First-principles data

Formula; Method; Shortest distance across [Å]; Interface dipole [eV]
trigonal La₂O₂Se (011̄1) deposited on cubic Ge (100), coincidence cell 2; r²SCAN+rVV10; 2.09; -1.80